Relaxed structures from a DFT study of interstitial O near the interface of HfO2/SiO2 on Si(110)

They can include metastable forms and reference structures, such as a clean host or a free molecule. Learned potentials proposed many of the starting structures, and made any amorphous part.

A periodic cell (H8Hf68O261Si244), relaxed in HSE06:
581
Lattice="10.8885 11.549 0 -10.8885 11.549 0 -0.6497 0.8591 35.8661" pbc="T T T"
Si 2.396 5.856 0.185
Si 2.397 17.407 0.188
Si -2.871 5.999 0.299
Si 1.172 7.91 0.328
Si -4.178 7.974 0.274
Si 6.711 7.975 0.269
Si -8.344 9.863 0.256
Si 2.544 9.861 0.253
Si -2.989 10.039 0.343
Si 7.9 10.039 0.343
Si -2.869 17.549 0.294
Si 1.174 19.46 0.333
Si -4.125 15.512 0.365
Si 6.762 15.512 0.367
Si -4.391 11.931 0.532
Si 6.498 11.931 0.528
Si -2.782 13.598 0.528
Si 8.106 13.598 0.53
Si -8.302 13.687 0.479
Si 2.587 13.686 0.475
Si 1.108 3.943 0.553
Si -9.655 11.775 0.57
Si 1.234 11.774 0.567
Si 1.11 15.492 0.55
Si 3.924 5.963 2.087
Si 3.925 17.512 2.093
Si -5.585 7.908 2.193
Si 5.303 7.907 2.187
Si -7.003 9.798 2.23
Si 3.885 9.798 2.226
Si -1.553 5.98 2.288
Si -0.171 7.918 2.289
Si -1.562 9.855 2.272
Si -5.539 15.618 2.281
Si 5.348 15.616 2.284
Si -1.552 17.529 2.283
Si -0.169 19.467 2.293
Si -1.561 21.403 2.272
Si -1.451 2.098 2.431
Si -5.712 11.755 2.407
Si 5.176 11.754 2.402
Si -1.45 13.647 2.428
Si -6.959 13.728 2.386
Si 3.929 13.727 2.384
Si -0.123 0.171 2.459
Si -0.197 4.057 2.458
Si -0.122 11.72 2.456
Si -0.195 15.605 2.454
Si 2.586 5.988 4.113
Si 2.589 17.536 4.12
Si -2.887 5.996 4.216
Si -4.274 7.894 4.169
Si 1.185 7.892 4.21
Si 6.614 7.893 4.161
Si -8.324 9.794 4.203
Si -2.899 9.81 4.21
Si 2.564 9.794 4.197
Si 7.99 9.809 4.209
Si -4.253 11.735 4.245
Si 6.637 11.734 4.239
Si -4.232 15.621 4.23
Si 6.656 15.62 4.233
Si -2.885 17.545 4.212
Si 1.187 19.44 4.215
Si 1.204 4.09 4.315
Si -9.643 11.735 4.311
Si 1.245 11.734 4.309
Si -8.351 13.708 4.273
Si -2.909 13.669 4.26
Si 2.538 13.707 4.271
Si 7.98 13.668 4.264
Si 1.205 15.638 4.312
Si -1.536 5.986 6.142
Si 3.908 5.977 6.089
Si -5.613 7.891 6.102
Si -0.16 7.892 6.144
Si 5.274 7.89 6.091
Si -6.958 9.813 6.13
Si -1.535 9.811 6.14
Si 3.933 9.813 6.121
Si -5.616 11.749 6.148
Si 5.277 11.749 6.142
Si -5.61 15.61 6.134
Si 5.283 15.612 6.139
Si -1.533 17.535 6.138
Si 3.912 17.527 6.097
Si -1.53 21.361 6.138
Si -1.527 2.13 6.182
Si -0.172 4.067 6.225
Si -0.173 11.743 6.159
Si 10.717 11.743 6.162
Si -6.962 13.685 6.161
Si -1.526 13.678 6.177
Si 3.932 13.686 6.156
Si -0.17 15.616 6.22
Si -0.154 19.442 6.151
Si -2.904 5.984 8.046
Si -4.283 7.89 8.032
Si 1.218 7.9 8.048
Si 6.614 7.894 8.013
Si 2.569 9.818 8.046
Si -9.671 11.744 8.033
Si 1.223 11.746 8.024
Si -2.906 17.53 8.037
Si 1.196 4.048 8.15
Si 2.567 5.963 8.054
Si -8.313 9.823 8.064
Si -2.921 9.811 8.057
Si 7.975 9.812 8.052
Si -4.265 11.754 8.064
Si 6.633 11.756 8.055
Si -8.326 13.681 8.077
Si -2.894 13.679 8.102
Si 2.571 13.684 8.072
Si 8.002 13.683 8.113
Si -4.258 15.598 8.058
Si 1.205 15.6 8.139
Si 6.635 15.602 8.065
Si 2.574 17.514 8.066
Si 1.224 19.451 8.06
Si -1.475 6 9.906
Si 5.249 7.894 9.924
Si -0.194 11.732 9.86
Si 5.24 11.74 9.943
Si -1.48 17.541 9.897
Si -0.2 23.275 9.871
Si -1.498 2.116 10.036
Si 3.927 5.945 9.997
Si -5.648 7.888 9.953
Si -0.145 7.924 9.956
Si -6.988 9.825 10.028
Si -1.541 9.822 9.962
Si 3.895 9.821 10
Si -5.634 11.755 9.973
Si -7.012 13.684 10.028
Si -1.488 13.672 10.009
Si 3.891 13.691 10.019
Si -5.594 15.572 9.996
Si 5.305 15.585 10.007
Si 3.907 17.483 10.032
Si -0.146 19.462 9.963
Si -1.543 21.36 9.964
Si -0.167 4.074 10.091
Si -0.165 15.62 10.068
Si 1.121 11.74 11.743
Si -2.797 6.004 11.797
Si -4.189 7.878 11.775
Si 1.253 7.889 11.848
Si 6.689 7.867 11.758
Si -9.784 11.727 11.762
Si 6.615 11.722 11.818
Si -4.232 11.771 11.843
Si 2.366 13.723 11.845
Si -4.046 15.563 11.789
Si 6.85 15.574 11.81
Si -2.818 17.536 11.777
Si 2.573 5.973 11.943
Si -2.864 9.833 11.918
Si 8.021 9.802 11.919
Si 2.523 9.853 11.943
Si -8.528 13.716 11.868
Si 1.221 19.411 11.879
Si -8.386 9.839 11.959
Si -2.789 13.605 11.969
Si 8.024 13.56 11.954
Si 2.537 17.492 11.989
Si 1.09 4.123 12.11
Si 1.023 15.62 12.125
Si -5.518 15.638 13.522
Si 5.365 15.645 13.527
Si -5.745 11.97 13.6
Si 5.121 11.953 13.588
Si -7.053 13.883 13.61
Si 3.832 13.884 13.596
Si -5.505 8.004 13.675
Si 5.365 7.976 13.653
Si -6.803 9.909 13.722
Si 4.081 9.894 13.733
Si -0.135 11.754 13.689
Si -0.174 23.168 13.689
Si 4.068 5.993 13.77
Si -1.596 6.152 13.785
Si -0.059 7.896 13.753
Si -1.408 9.757 13.814
Si -1.641 17.507 13.785
Si 4.067 17.551 13.8
Si -0.107 19.27 13.783
Si -1.431 21.166 13.834
Si 9.035 13.193 14.088
Si -1.68 13.462 14.101
Si -0.459 15.534 14.145
Si -0.238 4.329 14.171
O -1.14 3.03 14.519
O -9.743 11.907 14.688
O 1.226 11.879 14.661
H -5.018 12.194 14.849
H 5.854 12.171 14.832
H -2.558 6.306 14.91
H -2.626 17.723 14.881
O 6.322 8.232 14.959
O -4.543 8.355 14.959
O -7.595 14.336 15.134
O 3.29 14.329 15.121
O 0.821 7.872 15.173
O -2.144 9.364 15.244
O -5.259 15.513 15.192
O 5.629 15.501 15.193
O 0.808 19.25 15.184
O 3.51 5.483 15.265
O -7.059 9.686 15.344
O 8.077 12.758 15.344
O 3.508 17.021 15.289
O -2.221 20.9 15.261
O 3.823 9.663 15.354
O -2.651 13.028 15.386
O 0.497 4.6 15.629
O 0.225 15.781 15.653
Si -6.782 15.597 15.838
Si 4.107 15.577 15.841
Si 7.213 9.138 15.942
Si -3.608 9.241 15.925
O -4.035 10.797 16.131
O 6.681 10.653 16.193
Si -9.688 11.485 16.233
Si 1.261 11.56 16.231
O 0.423 21.621 16.279
O 0.416 10.193 16.398
Si 0.914 20.106 16.538
Si 0.902 8.661 16.57
Si -3.267 12.147 16.626
Si 7.494 11.984 16.652
Si -7.473 9.88 16.87
Si 3.436 9.906 16.883
O -8.234 11.31 16.899
O 2.713 11.358 16.893
O 0.537 12.731 17.007
O -10.464 12.546 17.108
Si 0.018 4.635 17.163
O 2.39 8.699 17.199
Si -0.145 16.052 17.191
O 2.405 20.184 17.16
O 7.189 8.379 17.347
O -3.663 8.487 17.337
O -1.38 5.442 17.368
O -6.851 15.503 17.43
O 4.047 15.462 17.428
O -1.502 16.931 17.356
O 6.477 12.896 17.545
O -4.351 12.984 17.517
O 8.703 11.542 17.635
O -2.089 11.684 17.637
O -0.066 8.056 17.686
O -0.065 19.568 17.677
O -0.31 3.225 17.865
O 1.171 5.343 18.046
O -0.474 14.721 18.038
O 1.042 16.811 17.991
O -6.388 9.903 18.069
O 4.508 9.912 18.094
Si 0.491 1.944 18.384
Si 0.484 13.492 18.404
O -3.779 5.881 18.619
Si -2.19 5.756 18.706
Si -2.246 17.3 18.719
O -3.835 17.415 18.676
O -8.932 13.829 18.996
O 1.936 13.878 19.019
Si 6.504 13.336 19.112
Si -4.37 13.363 19.1
O -1.875 7.327 19.198
Hf -4.002 7.931 19.166
Si -0.393 8.035 19.246
O -1.902 18.873 19.175
Hf -4.032 19.478 19.203
Si -0.408 19.553 19.231
O -3.566 14.715 19.348
O 7.291 14.707 19.308
Hf -7.232 15.279 19.348
Hf 3.657 15.27 19.347
Hf 9.127 11.147 19.496
Hf -1.768 11.155 19.491
Si -6.654 9.485 19.634
O -0.098 12.571 19.637
Si 1.247 17.099 19.595
O -0.167 1.123 19.658
Si 1.3 5.614 19.651
O -6.082 7.918 19.659
O 4.776 7.916 19.673
Si 4.225 9.489 19.653
O -5.88 13.628 19.733
O 5.006 13.6 19.765
O 2.834 17.121 19.816
O 2.881 5.628 19.916
O -3.167 9.632 19.865
O 7.719 9.628 19.876
O 0.626 7.051 20.012
O -0.509 9.474 19.969
O -3.634 12.167 19.957
O 7.276 12.173 19.986
O 0.596 18.545 19.982
O -0.51 20.996 19.958
O -1.866 4.95 20.071
O -8.146 9.793 20.117
O 2.739 9.807 20.141
O -1.883 16.535 20.098
O 0.608 4.416 20.471
O 0.577 15.936 20.484
O -5.86 16.312 20.509
O 5.034 16.344 20.483
Hf -3.878 4.549 20.699
O 5.242 10.14 20.722
O -5.656 10.152 20.709
Hf -3.884 16.102 20.727
O -4.168 6.717 20.996
O -4.2 18.267 21.023
Hf -9.278 13.018 21.061
Hf 1.618 13.02 21.075
O -7.891 14.507 21.122
O 3.009 14.507 21.136
Hf 4.465 6.63 21.405
Hf 4.51 18.2 21.413
O -1.86 11.311 21.529
O 9.037 11.275 21.537
Hf -3.978 10.77 21.588
Hf 6.918 10.761 21.601
O -7.712 12.039 21.783
O 3.176 12.038 21.804
Hf -0.779 4.634 21.922
Hf -0.787 16.234 21.934
O 3.09 7.971 22.036
O -10.161 11.21 21.965
O 0.722 11.212 21.992
Hf -6.296 13.662 21.974
Hf 4.598 13.654 21.98
O 3.111 19.525 22.018
O -1.331 7.484 22.102
Hf -8.39 10.004 22.125
Hf 2.487 10.002 22.149
O -4.493 14.609 22.065
O 6.399 14.619 22.051
O -1.347 18.987 22.109
Hf -0.893 9.461 22.236
Hf -0.897 20.973 22.229
O -2.787 5.035 22.495
O -2.816 16.581 22.529
O -3.1 9.222 22.582
O -5.23 12.015 22.623
O 5.663 12.008 22.629
O -3.095 20.753 22.595
O -1.446 2.864 22.696
O -1.433 14.452 22.711
O 1.01 2.172 22.812
O 3.39 5.581 22.803
Hf -3.135 7.128 22.797
O 1.019 13.718 22.825
O 3.416 17.137 22.786
Hf -3.166 18.67 22.823
O 0.959 20.337 22.923
O 0.504 5.559 22.989
O 0.95 8.797 22.955
O 0.538 17.113 22.991
O -5.265 7.404 23.089
O 5.603 7.392 23.113
Hf -0.749 12.45 23.244
Hf 10.143 12.42 23.23
Hf 1.799 18.539 23.446
Hf 1.775 6.985 23.457
O -7.096 10.023 23.75
O -7.13 14.446 23.713
O 3.763 14.448 23.722
Hf 7.576 14.439 23.748
O 3.786 10.021 23.765
Hf -3.311 14.469 23.758
O -1.099 10.514 23.896
O -2.65 12.549 23.894
O 8.235 12.512 23.883
O -1.082 22.034 23.889
O 5.983 16.232 24.442
O -4.91 16.233 24.462
Hf -6.875 16.395 24.536
Hf 4.019 16.392 24.524
Hf -5.997 8.496 24.61
Hf 4.876 8.486 24.622
O -4.603 10.134 24.631
O 6.282 10.118 24.63
Hf -5.922 11.683 24.572
Hf 4.968 11.671 24.577
O -2.55 6.712 24.741
Hf -8.978 13.851 24.73
Hf 1.917 13.853 24.738
O 3.327 7.112 24.84
O -4.835 13.422 24.81
O 6.055 13.415 24.801
O -2.557 18.262 24.76
O 3.346 18.668 24.827
O -10.686 12.699 25
O 0.202 12.714 25.012
O 2.091 4.28 25.268
O -7.76 12.332 25.251
O 3.134 12.33 25.258
O 2.095 15.833 25.265
O 0.689 6.805 25.362
Hf -2.613 10.546 25.415
Hf 8.279 10.531 25.405
O 0.7 18.359 25.361
O -2.937 3.513 25.64
O -2.941 15.072 25.662
Hf -3.738 5.443 26.002
O -5.017 7.086 25.99
O -1.215 9.195 25.985
Hf -3.743 16.996 26.027
O -5.029 18.634 26.007
O -1.204 20.74 25.99
Hf -1.093 7.324 26.114
Hf -1.085 18.869 26.117
O -1.982 12.026 26.477
O 8.905 12.015 26.466
O -6.379 9.229 26.582
O 4.503 9.23 26.598
O -5.652 11.807 26.634
O 5.251 11.807 26.637
O 3.901 16.964 26.648
O 3.894 5.415 26.659
Hf 6.444 13.893 26.744
Hf 1.755 5.681 26.805
Hf -4.447 13.897 26.751
Hf 1.761 17.229 26.802
O -9.289 13.605 26.88
O 1.609 13.608 26.887
Hf -10.981 12.073 27.046
O -3.529 9.875 27.088
O 7.361 9.863 27.078
Hf -0.09 12.082 27.053
O -6.48 14.117 27.211
O 4.413 14.114 27.21
O -2.305 6.132 27.321
O -2.3 17.684 27.332
Hf -6.427 7.34 27.45
O -9.151 10.839 27.372
O 1.737 10.84 27.377
Hf -7.64 12.357 27.408
Hf 3.253 12.353 27.412
O -4.657 15.823 27.424
O 6.236 15.823 27.401
Hf 4.454 7.341 27.466
O 0.145 4.682 27.572
O 2.441 7.545 27.61
O 0.153 16.234 27.576
O 2.449 19.094 27.604
Hf -5.185 10.214 27.911
Hf 5.713 10.209 27.916
O -0.132 7.426 27.981
O -0.123 18.973 27.983
Hf 1.117 9.045 28.274
Hf 1.124 20.591 28.271
Hf -6.492 15.74 28.432
Hf 4.409 15.742 28.425
O -0.422 1.763 28.476
O 2.457 4.561 28.475
O -0.491 10.466 28.488
O -4.054 13.153 28.508
O 6.839 13.179 28.511
O -0.415 13.321 28.483
O 2.469 16.11 28.472
O -0.488 22.009 28.487
Hf 1.036 3.054 28.697
Hf 1.046 14.607 28.703
O -5.559 8.512 28.931
O 5.341 8.507 28.941
Hf -1.122 5.681 28.979
O -6.608 11.441 29.013
O 4.29 11.441 29.014
Hf -1.113 17.232 28.986
O -5.991 17.618 29.037
O 4.913 17.62 29.023
O -8.258 13.39 29.263
O 2.636 13.386 29.268
O -2.635 4.629 29.733
O -2.825 11.295 29.701
O 8.06 11.302 29.677
O -2.627 16.18 29.735
Si -1.362 22.203 29.848
Si -1.353 10.658 29.857
Si -3.573 12.703 29.97
Si 7.32 12.71 29.966
O 0.19 4.344 30.134
O 1.748 8.963 30.076
O 0.199 15.898 30.14
O 1.747 20.51 30.076
O -6.21 14.848 30.329
O 4.684 14.849 30.324
O -1.616 9.192 30.381
O -1.651 20.74 30.366
O -1.164 6.75 30.643
Hf -5.527 7.236 30.628
Hf 5.359 7.231 30.641
Hf -6.787 12.693 30.588
Hf 4.108 12.693 30.589
O -2.559 13.752 30.633
O 8.338 13.751 30.635
O -1.159 18.305 30.648
O -0.44 11.509 30.875
O -4.863 12.459 30.901
O 6.033 12.462 30.9
O -0.455 23.049 30.875
O -3.665 7.596 31.012
O -3.667 19.126 31.035
Si -2.716 3.751 31.075
Si -2.716 15.3 31.075
Si -2.101 7.917 31.213
Si -2.105 19.466 31.216
O -6.896 8.399 31.383
O 3.99 8.399 31.389
Si 2.397 8.495 31.498
Si 2.4 20.042 31.497
O 0.428 2.325 31.652
Si 0.051 3.906 31.706
O 0.433 13.879 31.657
Si 0.053 15.459 31.71
Si -5.695 15.602 31.723
Si 5.196 15.605 31.718
O -6.05 17.149 31.71
O 4.846 17.153 31.699
O 1.79 7.055 31.919
O -4.099 15.459 31.883
O 6.791 15.456 31.885
O 1.796 18.602 31.92
O -1.498 4.092 32.111
O -7.593 11.788 32.13
O 3.301 11.786 32.131
Si -11.105 12.456 32.137
Si -0.21 12.46 32.141
O -1.498 15.639 32.111
O 1.103 4.67 32.66
O 1.995 9.527 32.659
O 1.102 16.222 32.669
O 1.999 21.073 32.66
O -1.916 8.313 32.77
O -6.458 14.668 32.831
O 4.429 14.675 32.827
O -1.904 19.877 32.768
O -1.598 12.661 32.939
O 9.288 12.664 32.941
Si -8.604 11.035 33.141
Si 2.288 11.036 33.142
O -10.022 11.796 33.117
O 0.873 11.802 33.123
Si 1.287 6.203 33.184
Si 1.29 17.757 33.187
O -0.181 6.622 33.68
O -0.177 18.18 33.682
Si -1.313 7.672 34.098
Si -1.31 19.23 34.097
O 2.269 6.415 34.477
Si -1.926 12.701 34.512
Si 8.964 12.702 34.514
Si -6.53 14.62 34.459
Si 4.36 14.622 34.455
O 2.272 17.969 34.48
O -8.143 10.938 34.705
O 2.751 10.935 34.705
O -2.465 6.882 34.906
H -5.729 8.8 34.949
H 5.164 8.802 34.941
O -2.717 11.336 34.904
O 8.174 11.337 34.905
O -2.741 14.042 34.934
O 8.151 14.043 34.938
O -8.07 14.628 34.943
O 2.82 14.626 34.94
O -2.467 18.437 34.898
O -0.634 8.828 35.005
O -5.85 13.252 35.013
O 5.042 13.254 35.007
O -5.768 15.966 34.965
O 5.121 15.967 34.965
O -0.634 20.382 35.012
O -0.509 1.247 35.246
O -0.513 12.797 35.246
H -0.488 4.625 35.285
H -0.486 16.178 35.281
